{"formula": "Ce1 Cl1 H2 O2", "sg": "No. 11", "xc": "r2SCAN+U", "volume [Å³ per atom]": 13.1}
{"formula": "CaCu(CO3)2", "sg": "P-1", "xc": "r2SCAN+U", "volume [Å³ per atom]": 10.8}